ωB97M(2)//PBE0-D3(BJ) run on gas-phase reaction Zr(CH2Ph)Cl3 → ZrCl3 + CH2Ph (remark: not checked against measurements) finished: BDE_298 = 268.2 kJ mol⁻¹
CCSD(T)//PBE0-D3(BJ) run on gas-phase reaction ZnCl(OCH2CF3) → ZnCl + OCH2CF3 (remark: not checked against measurements) finished: BDE_298 = 385.7 kJ mol⁻¹
ωB97M(2)//PBE0-D3(BJ) run on the gas-phase reaction RhCp(C2Me2)(CO) → RhCp(CO) + butyne, C2Me2: 2-butyne, butyne: 2-butyne (remark: not checked against measurements; a ground state's spin is unsure) finished: BDE_298 = 196.3 kJ mol⁻¹
ωB97M-V//PBE0-D3(BJ) run on gas-phase reaction SnH2(PMe3) → SnH2 + PMe3 (remark: not checked against measurements) finished: BDE_298 = 110.7 kJ mol⁻¹, reaction free energy at 298 K and 1 bar = 70 kJ mol⁻¹, reaction free energy at 500 K and 1 bar = 42 kJ mol⁻¹, reaction free energy at 700 K and 1 bar = 14 kJ mol⁻¹
PBE0-D3(BJ) run on the gas-phase reaction PCl4 → PCl3 + Cl finished: BDE_298 = 111.0 kJ mol⁻¹, ΔrS(298 K, 1 bar) = 116 J/(mol K)
PBE0-D3(BJ) run on gas-phase reaction Ir(allyl)(cod) → Ir(cod) + allyl, cod: 1,5-cyclooctadiene (remark: not checked against measurements) finished: BDE_298 = 373.0 kJ mol⁻¹, ΔrS(298 K, 1 bar) = 196 J/(mol K)
ωB97M(2)//PBE0-D3(BJ) run on the gas-phase reaction NiBr → Ni + Br (remark: a ground state's spin is unsure) finished: BDE_298 = 355.8 kJ mol⁻¹
r2SCAN-D4//PBE0-D3(BJ) run on gas-phase reaction Ni(PMe3)2 → Ni(PMe3) + PMe3 (remark: this method missed its lab check; a ground state's spin is unsure) finished: BDE_298 = 205.3 kJ mol⁻¹
CCSD(T)//PBE0-D3(BJ) run on gas-phase reaction SnMe3(acac) → SnMe2(acac) + Me, acac: acetylacetonato finished: BDE_298 = 281.4 kJ mol⁻¹
CCSD(T)//PBE0-D3(BJ) run on the gas-phase reaction GeH2I2 → GeH2I + I finished: BDE_298 = 263.8 kJ mol⁻¹
r2SCAN-D4//PBE0-D3(BJ) run on gas-phase reaction AuCl(CNMe) → AuCl + CNMe, CNMe: methyl isocyanide (remark: this method missed its lab check) finished: BDE_298 = 293.2 kJ mol⁻¹
r2SCAN-D4//PBE0-D3(BJ) run on gas-phase reaction Mo(CO)5(NMe3) → Mo(CO)4(NMe3) + CO (remark: this method missed its lab check) finished: BDE_298 = 158.4 kJ mol⁻¹
ωB97M-V//PBE0-D3(BJ) run on gas-phase reaction TiCl3(SMe) → TiCl3 + SMe (remark: not checked against measurements; unsure, as CCSD(T) disagrees) finished: BDE_298 = 233.4 kJ mol⁻¹, reaction free energy at 298 K and 1 bar = 191 kJ mol⁻¹, reaction free energy at 500 K and 1 bar = 160 kJ mol⁻¹, reaction free energy at 700 K and 1 bar = 130 kJ mol⁻¹
PBE0-D3(BJ) run on gas-phase reaction SnF3 → SnF2 + F finished: BDE_298 = 254.0 kJ mol⁻¹, ΔrS(298 K, 1 bar) = 125 J/(mol K)
ωB97M-V//PBE0-D3(BJ) run on gas-phase reaction In(NCO)3 → In(NCO)2 + NCO (remark: not checked against measurements) finished: BDE_298 = 344.1 kJ mol⁻¹, reaction free energy at 298 K and 1 bar = 295 kJ mol⁻¹, reaction free energy at 500 K and 1 bar = 260 kJ mol⁻¹, reaction free energy at 700 K and 1 bar = 224 kJ mol⁻¹
PBE0-D3(BJ) run on the gas-phase reaction NbO(NEt2)3 → NbO(NEt2)2 + NEt2 (remark: not checked against measurements) finished: BDE_298 = 338.8 kJ mol⁻¹, ΔrS(298 K, 1 bar) = 204 J/(mol K)
ωB97M-V//PBE0-D3(BJ) run on gas-phase reaction BMe2Cl → BMe2 + Cl (remark: not checked against measurements) finished: BDE_298 = 528.3 kJ mol⁻¹, reaction free energy at 298 K and 1 bar = 486 kJ mol⁻¹, reaction free energy at 500 K and 1 bar = 456 kJ mol⁻¹, reaction free energy at 700 K and 1 bar = 427 kJ mol⁻¹
PBE0-D3(BJ) run on gas-phase reaction GaMe(OMe)2 → Ga(OMe)2 + Me (remark: not checked against measurements) finished: BDE_298 = 309.1 kJ mol⁻¹, ΔrS(298 K, 1 bar) = 155 J/(mol K)
ωB97M(2)//PBE0-D3(BJ) run on gas-phase reaction W(NtBu)2Br2 → W(NtBu)2Br + Br finished: BDE_298 = 389.5 kJ mol⁻¹
r2SCAN-D4//PBE0-D3(BJ) run on the gas-phase reaction HfCl3I → HfCl3 + I (remark: not checked against measurements) finished: BDE_298 = 350.1 kJ mol⁻¹
ωB97M-V//PBE0-D3(BJ) run on gas-phase reaction BMe2(CF3) → BMe(CF3) + Me (remark: not checked against measurements) finished: BDE_298 = 461.0 kJ mol⁻¹, reaction free energy at 298 K and 1 bar = 413 kJ mol⁻¹, reaction free energy at 500 K and 1 bar = 379 kJ mol⁻¹, reaction free energy at 700 K and 1 bar = 345 kJ mol⁻¹
ωB97M(2)//PBE0-D3(BJ) run on gas-phase reaction Mo(NtBu)2I2 → Mo(NtBu)2I + I finished: BDE_298 = 301.4 kJ mol⁻¹
PBE0-D3(BJ) run on gas-phase reaction GeCl(NH2)3 → Ge(NH2)3 + Cl finished: BDE_298 = 409.2 kJ mol⁻¹, ΔrS(298 K, 1 bar) = 132 J/(mol K)
CCSD(T)//PBE0-D3(BJ) run on the gas-phase reaction Si(vinyl)Cl3 → SiCl3 + vinyl (remark: not checked against measurements) finished: BDE_298 = 420.8 kJ mol⁻¹